CsCl-type CoAl by GGA-PBEsol (remark: doubtful) -> mean Fermi velocity 2.929 10⁵ m/s
trigonal WMoS2Se2 (#164), +1% uniaxial strain along [1-100] by GGA-PBEsol (remark: doubtful) -> electron effective mass 0.71 m_e
monoclinic Lu3AlO6 (#6) by GGA-PBE (remark: doubtful) -> hole mass (harmonic mean over directions) 1.430 m_e
orthorhombic SrPbTiSnO6 (#25), -1.5% biaxial strain in the (001) plane by MACE-MPA-0 (machine-learned potential) -> volume 13.3 Å³/atom